First-principles data

Task: estimate the PBEsol result for Pt2NiCuAl4 (space group P4mm).
Answer: DOS within ~0.4 eV of EF 0.325 states/eV per atom

Task: estimate the MS-PBEl result for Au_Cu in TiCuAl (space group I4mm, No. 107) (1 of 9 replaced).
Answer: DOS within ~0.4 eV of EF 0.655 states/eV per atom

Q: What does PBEsol give for a slab model of the (010) surface of Ti4In (approximately 8 Å in thickness, {001}-oriented in the parent tetragonal frame, tin in place of the outermost indium)?
A: The ⟨dNN⟩ is 2.767 Å, the vertical height h between the lowest and highest atoms is 6.263 Å and the separation between a replacement atom and the closest atom in the rest of the thin film is 2.953 Å.

Task: estimate the r2SCAN+D3(BJ) result for a 2D sheet of W2S3Se (space group Pc, No. 7) (number of layers: 1) (remark: doubtful).
Answer: ionization energy 5.55 eV

Q: What does PET-OMat-S (machine-learned potential) give for SrIrPdGa2 (space group P4/nmm, No. 129)?
A: The min. optical phonon freq. at Γ (imag. as negative) is 45.98 1/cm.

Q: What does r²SCAN give for VInF3 (space group C2/m, No. 12)?
A: The net magnetic moment μ is 0.50 μB/atom.

Q: What does PBEsol give for the (10-11) surface of V3Ru2Ga2 (space group R-3m) (7.2 Å film)?
A: The work function Φ is 4.61 eV.

Task: estimate the r²SCAN result for BaLaNi2As2 (space group P-3m1, No. 164).
Answer: cell parameter a 4.147 Å, unit cell dimension c 8.959 Å, mass density 6.764 g/cc, ⟨dNN⟩ 2.686 Å and shortest interatomic distance 2.394 Å

Q: What does vdW-DF3-opt1 give for a (100) film of CaMgPt2Al (about 10 Å thick)?
A: The work function Φ is 3.90 eV.

Task: estimate the LDA result for the (100) surface of Pu2Ni2In (space group P4/mbm) (14.2 Å film) (remark: not the ground state).
Answer: DOS within ~0.2 eV of EF 3.558 states/eV per atom, spin polarization near the Fermi level 84.49 % and max. atomic spin moment ms 5.286 Bohr magnetons

Q: What does HSE06 give for the La3RhPt2In3(10-10) surface (space group P-62m, No. 189) (film thickness 6.6 Å)?
A: The work function Φ is 2.73 eV.

Task: estimate the PBEsol result for AuCuSi (space group F-43m, No. 216) (remark: without LO-TO splitting).
Answer: maximum zone-center phonon frequency (no LO-TO splitting) 292 1/cm

Task: estimate the ωB97X result for RbNaMg2P2 (space group P4mm, No. 99).
Answer: calculated widest gap in the density of states around EF 6.193 eV and calculated E_gap (HOMO-LUMO) 6.193 eV

Task: estimate the r2SCAN+SOC result for a neutral In vacancy (site 1 of 2) in Ag15In4Bi (space group P4/mmm) (40-atom cell, from the pure elements) (remark: doubtful: it includes the strain energy of another functional's geometry).
Answer: ΔEf 0.84 eV

Q: What does HSEsol give for the (100) surface of CaZn3Al (space group I4mm) (8.3 Å film) (remark: doubtful: it includes the strain energy of another functional's geometry)?
A: The surface energy is 1.05 J/m2.

Q: What does PBEsol give for Au8Ag3In2 (space group Cmmm, No. 65)?
A: The min. optical phonon freq. at Γ (imag. as negative) is 41.03 1/cm.

Q: What does r2SCAN+D3(BJ) give for a 2D sheet of Li2PdBr6 (space group P-31m, No. 162) (3-layer)?
A: The cleavage energy Ecl is 0.20 J/m2.

Q: What does vdW-DF-C09 give for Cd4ZnO5 (space group R3m) (remark: doubtful: it includes the strain energy of another functional's geometry)?
A: The E_form is -1.22 eV atom⁻¹.

Q: What does OFR2 give for a slab model of the (100) surface of YPdBC (thickness: approx. 9 Å, indexing: ordered cell, substitution: Rh for outermost Pd)?
A: The DOS within ~0.2 eV of EF is 0.305 states/eV per atom.

Q: What does PBEsol give for Pb_P in a sheet of LiAlP2S6 (1 of 8 replaced)?
A: The ionization energy is 6.20 eV.

Task: estimate the r2SCAN+rVV10 result for Ni_Ir in tetragonal VIr (1 of 16 replaced).
Answer: substitution energy 0.64 eV

Task: estimate the r²SCAN result for a neutral Si vacancy (site 8 of 11) in SnSi11 (space group Pm) (24-atom cell) (remark: doubtful).
Answer: total spin moment per cell 0.296 Bohr magnetons and max. atomic spin moment ms 0.029 Bohr magnetons

Q: What does r²SCAN give for the bcc strontium(111) surface (film thickness 10.8 Å)?
A: The surface energy is 0.45 J/m2.

Q: What does PBEsol give for the CoPd2Ni(11-20) surface (space group R3m, No. 160) (film thickness 4.0 Å)?
A: The ⟨dNN⟩ is 2.420 Å, the film thickness measured between the outermost atomic centers is 2.711 Å and the shortest interatomic distance is 2.192 Å.

Q: What does r²SCAN give for Y2HfIr3 (space group P4/mmm) (remark: doubtful)?
A: The DOS within ~0.4 eV of EF is 0.403 states/eV per atom.

Task: estimate the PBEsol result for Ta3NbP4 (space group Imm2) (remark: without LO-TO splitting).
Answer: maximum zone-center phonon frequency (no LO-TO splitting) 409 1/cm

Task: estimate the SevenNet-0 (machine-learned potential) result for the Ti3MoRh2(110) surface (space group P4/mmm, No. 123) (film thickness 6.6 Å).
Answer: surface energy 1.74 J/m2

Q: What does HISS give for a slab model of the (001) surface of ZrTa8Nb2 (thickness: approx. 7 Å, indexing: ordered cell, substitution: W for outermost Ta)?
A: The DOS within ~0.2 eV of EF is 0.724 states/eV per atom.

Task: estimate the r²SCAN result for Zn13Fe2S6Se9 (space group P1, No. 1) (two widely spaced dopants) (remark: doubtful: the reference from which the result counts may be unsound).
Answer: pairwise interaction energy ΔE_int (positive = repulsive) -0.019 eV

Task: estimate the PBEsol result for the Ti3AsSe3(0001) surface (space group P63/m, No. 176) (film thickness 7.0 Å).
Answer: DOS within ~0.2 eV of EF 1.113 states/eV per atom

Q: What does HSEsol+SOC give for the IrRh2Pt(110) surface (space group P4/mmm, No. 123) (film thickness 7.6 Å)?
A: The calculated E_gap is 0.00 eV.

Task: estimate the HSE06 result for a slab model of the (001) surface of Ca8Mg2Rh (thickness: approx. 13 Å, indexing: ordered cell, substitution: Ba for outermost Ca).
Answer: work function Φ 2.51 eV